DFT results

Q: What does r2SCAN give for ZnIn2SnP4 in I-42m (at 600 K)?
A: The grain-interior phonon thermal conductivity parallel to a at 100 nm grain size is 6.5 W m⁻¹ K⁻¹, the lattice thermal conductivity along the b axis within a single 100 nm grain is 6.5 W m⁻¹ K⁻¹ and the c-axis lattice thermal conductivity of a single 100 nm grain is 6.0 W m⁻¹ K⁻¹.

Q: What does r2SCAN give for Ca2GeB2O7 in P-421m (at 600 K)?
A: The grain-interior phonon thermal conductivity parallel to a at 100 nm grain size is 3.3 W m⁻¹ K⁻¹, the lattice thermal conductivity along the b axis within a single 100 nm grain is 3.3 W m⁻¹ K⁻¹ and the c-axis lattice thermal conductivity of a single 100 nm grain is 2.5 W m⁻¹ K⁻¹.

Q: What does r2SCAN+rVV10 give for AuAl5Te8 in P-42m (at 300 K)?
A: The grain-interior phonon thermal conductivity parallel to a at 100 nm grain size is 1.3 W m⁻¹ K⁻¹, the lattice thermal conductivity along the b axis within a single 100 nm grain is 1.3 W m⁻¹ K⁻¹ and the c-axis lattice thermal conductivity of a single 100 nm grain is 0.32 W m⁻¹ K⁻¹.

Task: estimate the r2SCAN result for NaPr2(SO4)2F3 in C2/c (at 300 K).
Answer: grain-interior phonon thermal conductivity parallel to a at 100 nm grain size 1.2 W m⁻¹ K⁻¹, lattice thermal conductivity along the b axis within a single 100 nm grain 1.5 W m⁻¹ K⁻¹ and c-axis lattice thermal conductivity of a single 100 nm grain 1.7 W m⁻¹ K⁻¹

Q: What does r2SCAN give for Y3NS3 in Pnma (at 300 K)?
A: The grain-interior phonon thermal conductivity parallel to a at 100 nm grain size is 1.6 W m⁻¹ K⁻¹, the lattice thermal conductivity along the b axis within a single 100 nm grain is 4.4 W m⁻¹ K⁻¹ and the c-axis lattice thermal conductivity of a single 100 nm grain is 1.3 W m⁻¹ K⁻¹.

Q: What does r2SCAN give for LiOsF6 in R-3 (at 300 K)?
A: The grain-interior phonon thermal conductivity parallel to a at 100 nm grain size is 1.4 W m⁻¹ K⁻¹, the lattice thermal conductivity along the b axis within a single 100 nm grain is 1.4 W m⁻¹ K⁻¹ and the c-axis lattice thermal conductivity of a single 100 nm grain is 1.5 W m⁻¹ K⁻¹.

Task: estimate the r2SCAN result for Sm2ZrS5 in Pnma (at 300 K).
Answer: grain-interior phonon thermal conductivity parallel to a at 100 nm grain size 1.5 W m⁻¹ K⁻¹, lattice thermal conductivity along the b axis within a single 100 nm grain 2.4 W m⁻¹ K⁻¹ and c-axis lattice thermal conductivity of a single 100 nm grain 2.0 W m⁻¹ K⁻¹

Task: estimate the r2SCAN result for La2Mo3O12 in C2/c (at 600 K).
Answer: grain-interior phonon thermal conductivity parallel to a at 100 nm grain size 1.1 W m⁻¹ K⁻¹, lattice thermal conductivity along the b axis within a single 100 nm grain 1.0 W m⁻¹ K⁻¹ and c-axis lattice thermal conductivity of a single 100 nm grain 0.94 W m⁻¹ K⁻¹

Task: estimate the r2SCAN+rVV10 result for Cs3Ba2USe6 in C2/m (at 300 K).
Answer: grain-interior phonon thermal conductivity parallel to a at 100 nm grain size 0.87 W m⁻¹ K⁻¹, lattice thermal conductivity along the b axis within a single 100 nm grain 0.80 W m⁻¹ K⁻¹ and c-axis lattice thermal conductivity of a single 100 nm grain 0.66 W m⁻¹ K⁻¹

Task: estimate the r2SCAN result for CuInF6 in R-3 (at 600 K).
Answer: grain-interior phonon thermal conductivity parallel to a at 100 nm grain size 2.5 W m⁻¹ K⁻¹, lattice thermal conductivity along the b axis within a single 100 nm grain 2.5 W m⁻¹ K⁻¹ and c-axis lattice thermal conductivity of a single 100 nm grain 3.4 W m⁻¹ K⁻¹

Q: What does r2SCAN give for AuRhF6 in R-3 (at 300 K)?
A: The grain-interior phonon thermal conductivity parallel to a at 100 nm grain size is 4.1 W m⁻¹ K⁻¹, the lattice thermal conductivity along the b axis within a single 100 nm grain is 4.1 W m⁻¹ K⁻¹ and the c-axis lattice thermal conductivity of a single 100 nm grain is 5.7 W m⁻¹ K⁻¹.

Q: What does r2SCAN+rVV10 give for VOF3 in Pc (at 300 K)?
A: The grain-interior phonon thermal conductivity parallel to a at 100 nm grain size is 1.1 W m⁻¹ K⁻¹, the lattice thermal conductivity along the b axis within a single 100 nm grain is 1.5 W m⁻¹ K⁻¹ and the c-axis lattice thermal conductivity of a single 100 nm grain is 2.1 W m⁻¹ K⁻¹.

Q: What does r2SCAN give for Sc2O2S in P63/mmc (at 300 K)?
A: The grain-interior phonon thermal conductivity parallel to a at 100 nm grain size is 12 W m⁻¹ K⁻¹, the lattice thermal conductivity along the b axis within a single 100 nm grain is 12 W m⁻¹ K⁻¹ and the c-axis lattice thermal conductivity of a single 100 nm grain is 7.8 W m⁻¹ K⁻¹.

Q: What does r2SCAN+rVV10 give for AgCuZnSnTe4 in I-4 (at 300 K)?
A: The grain-interior phonon thermal conductivity parallel to a at 100 nm grain size is 1.9 W m⁻¹ K⁻¹, the lattice thermal conductivity along the b axis within a single 100 nm grain is 1.9 W m⁻¹ K⁻¹ and the c-axis lattice thermal conductivity of a single 100 nm grain is 1.4 W m⁻¹ K⁻¹.

Q: What does r2SCAN give for Cu2ScInO4 in P-3m1 (at 300 K)?
A: The grain-interior phonon thermal conductivity parallel to a at 100 nm grain size is 9.7 W m⁻¹ K⁻¹, the lattice thermal conductivity along the b axis within a single 100 nm grain is 9.7 W m⁻¹ K⁻¹ and the c-axis lattice thermal conductivity of a single 100 nm grain is 12 W m⁻¹ K⁻¹.

Task: estimate the r2SCAN+rVV10 result for RhSeF in P3m1 (at 300 K).
Answer: grain-interior phonon thermal conductivity parallel to a at 100 nm grain size 17 W m⁻¹ K⁻¹, lattice thermal conductivity along the b axis within a single 100 nm grain 17 W m⁻¹ K⁻¹ and c-axis lattice thermal conductivity of a single 100 nm grain 1.5 W m⁻¹ K⁻¹

Task: estimate the r2SCAN result for Na2Dy2B2TeO10 in P2_1/c (at 300 K).
Answer: grain-interior phonon thermal conductivity parallel to a at 100 nm grain size 1.9 W m⁻¹ K⁻¹, lattice thermal conductivity along the b axis within a single 100 nm grain 2.3 W m⁻¹ K⁻¹ and c-axis lattice thermal conductivity of a single 100 nm grain 2.9 W m⁻¹ K⁻¹

Q: What does r2SCAN+U give for Fe(SeO4)F in C2/c (at 300 K)?
A: The grain-interior phonon thermal conductivity parallel to a at 100 nm grain size is 3.7 W m⁻¹ K⁻¹, the lattice thermal conductivity along the b axis within a single 100 nm grain is 1.6 W m⁻¹ K⁻¹ and the c-axis lattice thermal conductivity of a single 100 nm grain is 3.8 W m⁻¹ K⁻¹.

Q: What does r2SCAN+U give for Na4FeO3 in Cc (at 300 K)?
A: The grain-interior phonon thermal conductivity parallel to a at 100 nm grain size is 1.5 W m⁻¹ K⁻¹, the lattice thermal conductivity along the b axis within a single 100 nm grain is 1.7 W m⁻¹ K⁻¹ and the c-axis lattice thermal conductivity of a single 100 nm grain is 1.6 W m⁻¹ K⁻¹.

Q: What does r2SCAN+rVV10 give for BaSiS3 in C2/c (at 300 K)?
A: The grain-interior phonon thermal conductivity parallel to a at 100 nm grain size is 0.62 W m⁻¹ K⁻¹, the lattice thermal conductivity along the b axis within a single 100 nm grain is 0.62 W m⁻¹ K⁻¹ and the c-axis lattice thermal conductivity of a single 100 nm grain is 0.95 W m⁻¹ K⁻¹.

Q: What does r2SCAN+U give for BaCo3O6 in C2/m (at 300 K)?
A: The grain-interior phonon thermal conductivity parallel to a at 100 nm grain size is 29 W m⁻¹ K⁻¹, the lattice thermal conductivity along the b axis within a single 100 nm grain is 26 W m⁻¹ K⁻¹ and the c-axis lattice thermal conductivity of a single 100 nm grain is 4.7 W m⁻¹ K⁻¹.

Q: What does r2SCAN give for O3-NaRhO2 (at 600 K)?
A: The grain-interior phonon thermal conductivity parallel to a at 100 nm grain size is 17 W m⁻¹ K⁻¹, the lattice thermal conductivity along the b axis within a single 100 nm grain is 17 W m⁻¹ K⁻¹ and the c-axis lattice thermal conductivity of a single 100 nm grain is 2.6 W m⁻¹ K⁻¹.

Q: What does r2SCAN give for RuAsP in P2/m (at 300 K)?
A: The grain-interior phonon thermal conductivity parallel to a at 100 nm grain size is 14 W m⁻¹ K⁻¹, the lattice thermal conductivity along the b axis within a single 100 nm grain is 17 W m⁻¹ K⁻¹ and the c-axis lattice thermal conductivity of a single 100 nm grain is 16 W m⁻¹ K⁻¹.

Task: estimate the r2SCAN+rVV10 result for Sr2CdAs2 in Cmc2_1 (at 300 K).
Answer: grain-interior phonon thermal conductivity parallel to a at 100 nm grain size 1.9 W m⁻¹ K⁻¹, lattice thermal conductivity along the b axis within a single 100 nm grain 0.95 W m⁻¹ K⁻¹ and c-axis lattice thermal conductivity of a single 100 nm grain 1.3 W m⁻¹ K⁻¹